At the r²SCAN+rVV10 level, a free-standing (100) film of 6 cation layers cut from polar orthorhombic (Pca21) HfO2 (polar axis c, with 1 H2O taken up on each face per 25 Å² cell) (remark: not checked against measurements) shows an energy relative to the bulk monoclinic (P21/c) phase and free H2O at 0 K of 201.7 meV per cation and an energy of the crystal that it was cut from relative to the bulk monoclinic (P21/c) phase of 44.8 meV per cation.